{"formula": "MoReS3Te", "sg": "Pm", "case": "two-dimensional structure, 3 layers", "xc": "r2SCAN+D3(BJ)", "remark": "doubtful: the cells may differ in a second way, such as a distortion that only some of them made, so their differences needn't come from the stated change", "density of states within about 0.2 eV of the Fermi level [states/eV per atom]": 0.594}
{"formula": "FePdNi4", "sg": "C2/m", "xc": "r²SCAN", "density of states within about 0.2 eV of the Fermi level [states/eV per atom]": 0.731, "spin polarisation near the Fermi level [%]": -62.24, "largest spin moment on one atom [μB]": 3.220}
{"formula": "LuCo2Ge2", "sg": "I4/mmm", "case": "(100) slab, 5.8 Å film", "xc": "LDA", "density of states within about 0.2 eV of the Fermi level [states/eV per atom]": 0.873}
{"formula": "Ca3Pt4Ga2", "sg": "C2/m", "case": "(010) slab, 8.5 Å film", "xc": "WC", "density of states within about 0.2 eV of the Fermi level [states/eV per atom]": 0.506}
{"formula": "Y4CuIn", "sg": "P21/m", "case": "(100) slab, 10.4 Å film", "xc": "HISS", "density of states within about 0.2 eV of the Fermi level [states/eV per atom]": 0.857}
{"formula": "Ti2PS2", "sg": "R-3m", "case": "two-dimensional structure, 2 layers", "xc": "HISS", "density of states within about 0.2 eV of the Fermi level [states/eV per atom]": 0.359}
{"formula": "LaYRuCu", "sg": "F-43m", "case": "(110) slab, 12.2 Å film", "xc": "HSE06", "density of states within about 0.2 eV of the Fermi level [states/eV per atom]": 0.542}
{"formula": "VNbO4", "sg": "C2/m", "case": "(110) surface, 3.7 Å film", "xc": "PBEsol", "density of states within about 0.2 eV of the Fermi level [states/eV per atom]": 0.419, "spin polarisation near the Fermi level [%]": 100, "largest spin moment on one atom [μB]": 1.378}
{"formula": "Ta4WC5", "sg": "C2/m", "xc": "r2SCAN-L", "density of states within about 0.2 eV of the Fermi level [states/eV per atom]": 0.331}
{"formula": "IrIn2", "sg": "I4/mcm", "case": "(101) slab, 4.3 Å film", "xc": "r²SCAN", "density of states within about 0.2 eV of the Fermi level [states/eV per atom]": 0.403}
{"formula": "NaPoSe2", "sg": "I41/amd", "case": "(101) surface, 16.0 Å film", "xc": "r2SCAN+D3(BJ)+SOC", "remark": "doubtful", "density of states within about 0.2 eV of the Fermi level [states/eV per atom]": 0.227}
{"formula": "Ti3Mo2Zn", "sg": "P4/mmm", "case": "(101) slab, 6.0 Å film", "xc": "r²SCAN", "remark": "doubtful: the average over energy may be far from the value at the Fermi level itself, and can even change the other way", "density of states within about 0.2 eV of the Fermi level [states/eV per atom]": 1.080}
{"formula": "NbCuSe2", "sg": "P63mc", "xc": "PBEsol", "density of states within about 0.2 eV of the Fermi level [states/eV per atom]": 0.073}
{"formula": "CoPt3Ni2", "sg": "Cmmm", "case": "(010) slab, 11.4 Å film", "xc": "r²SCAN", "density of states within about 0.2 eV of the Fermi level [states/eV per atom]": 0.975, "spin polarisation near the Fermi level [%]": -66.13, "largest spin moment on one atom [μB]": 2.253}
{"formula": "Au3In5Sb", "sg": "Imm2", "case": "(100) surface, 9.3 Å film", "xc": "PBEsol", "density of states within about 0.2 eV of the Fermi level [states/eV per atom]": 0.416}
{"formula": "NiSbAs", "sg": "Pmn21", "xc": "PBEsol", "density of states within about 0.2 eV of the Fermi level [states/eV per atom]": 0.411, "shear modulus (Hill average) [GPa]": 51.44, "Young's modulus (Hill average) [GPa]": 134.2, "Poisson's ratio (Hill average)": 0.304, "longitudinal speed of sound in a polycrystal [km/s]": 4.855, "transverse speed of sound in a polycrystal [km/s]": 2.574}
{"formula": "Mg2Pd3As2", "sg": "C2/m", "case": "(100) slab, 9.5 Å film", "xc": "mTASK", "remark": "doubtful", "density of states within about 0.2 eV of the Fermi level [states/eV per atom]": 0.449}
{"formula": "Ti2Se", "sg": "C2/m", "case": "(110) slab, 9.8 Å film", "xc": "HSE06", "density of states within about 0.2 eV of the Fermi level [states/eV per atom]": 0.491}
{"formula": "Nb2FeGa3", "sg": "P63/mmc", "case": "(10-10) slab, 4.4 Å film", "xc": "PBEsol", "density of states within about 0.2 eV of the Fermi level [states/eV per atom]": 0.729, "spin polarisation near the Fermi level [%]": 13.38, "largest spin moment on one atom [μB]": 1.516}
{"formula": "Y2Hf2Ir3", "sg": "R-3m", "xc": "r²SCAN", "density of states within about 0.2 eV of the Fermi level [states/eV per atom]": 0.310}
{"formula": "Ba2IrNiZn6", "sg": "R-3m", "case": "(11-20) surface, 13.2 Å film", "xc": "vdW-DF3-opt1", "density of states within about 0.2 eV of the Fermi level [states/eV per atom]": 0.431}
{"formula": "Ru5Rh", "sg": "P-6m2", "xc": "SOGGA", "density of states within about 0.2 eV of the Fermi level [states/eV per atom]": 0.886}
{"formula": "Nb4BSi", "sg": "P4/mcc", "case": "(101) surface, 3.8 Å film", "xc": "HSE06", "density of states within about 0.2 eV of the Fermi level [states/eV per atom]": 0.554}
{"formula": "AgTeSe4", "sg": "P2/c", "case": "(110) slab, 11.9 Å film", "xc": "WC", "density of states within about 0.2 eV of the Fermi level [states/eV per atom]": 0.425}
{"formula": "RuCo2Cu", "sg": "I-4m2", "xc": "r²SCAN", "density of states within about 0.2 eV of the Fermi level [states/eV per atom]": 0.493, "mean Fermi velocity [10⁵ m/s]": 4.412, "spin polarisation near the Fermi level [%]": -17.14, "largest spin moment on one atom [μB]": 2.084}
{"formula": "TiTa8", "sg": "I4/mmm", "case": "(100) slab, 14.7 Å film", "xc": "r2SCAN+SOC", "density of states within about 0.2 eV of the Fermi level [states/eV per atom]": 1.127}
{"formula": "VMo4", "sg": "R-3m", "case": "(0001) slab, 17.9 Å film", "xc": "vdW-DF3-opt2", "density of states within about 0.2 eV of the Fermi level [states/eV per atom]": 0.763}
{"formula": "HfRuSi", "sg": "Pnma", "case": "(010) surface, 8.1 Å film", "xc": "vdW-DF-cx", "density of states within about 0.2 eV of the Fermi level [states/eV per atom]": 0.747}
{"formula": "Zr2MoCu", "case": "(110)-oriented film, about 7 Å thick, with Ni for the outermost Cu", "xc": "PBEsol", "density of states within about 0.2 eV of the Fermi level [states/eV per atom]": 1.281}
{"formula": "U2BiN2", "sg": "I4/mmm", "case": "(101) surface, 11.0 Å film", "xc": "r²SCAN", "density of states within about 0.2 eV of the Fermi level [states/eV per atom]": 0.519, "spin polarisation near the Fermi level [%]": 76.76, "largest spin moment on one atom [μB]": 1.508}
{"formula": "MgLaPd2Zn", "sg": "I-4m2", "xc": "r2SCAN+SOC", "density of states within about 0.2 eV of the Fermi level [states/eV per atom]": 0.467}
{"formula": "AgCuAu2Sn2", "sg": "Cmme", "case": "(110) slab, 5.3 Å film", "xc": "HSE06", "density of states within about 0.2 eV of the Fermi level [states/eV per atom]": 0.304}